Calculated properties

[HSE] orthorhombic NbCrMo4 in Cmmm, #65: atomic volume = 15.1 Å^3/atom
[GGA-PBEsol] monoclinic ZrCrNb2C4 in C2/m, #12: atomic volume = 10.9 Å^3/atom
[GGA-PBEsol] tetragonal NbCo4Ag5 in P4/mmm, #123: atomic volume = 14.3 Å^3/atom
[r²SCAN] monoclinic Ge3Sn3Se4Te2 in C2/m, #12: atomic volume = 27.0 Å^3/atom
[r²SCAN] Sc2Co2Zn in Immm: atomic volume = 15.5 Å^3/atom
[MACE-MPA-0 (machine-learned potential)] tetragonal HfTiAg10 in I4/mmm, #139, -1% [001] uniaxial strain: atomic volume = 18.2 Å^3/atom
[optPBE-vdW] orthorhombic HgZn4S3Se2 in Imm2, #44: atomic volume = 23.1 Å^3/atom
[rVV10] monoclinic P4SO6 in P2_1/c, #14: atomic volume = 16.1 Å^3/atom
[EAM (force field)] monoclinic Cu8Ti3 in C2/m, #12: atomic volume = 13.6 Å^3/atom
[r²SCAN] monoclinic ScNaS2O8 in C2/m, #12: atomic volume = 12.9 Å^3/atom
[r²SCAN] tetragonal CaLiGa3 in I-4m2, #119: atomic volume = 19.4 Å^3/atom
[PET-MAD-S 1.6 (machine-learned potential)] CsCl-type LaIn in Pm-3m: atomic volume = 30.5 Å^3/atom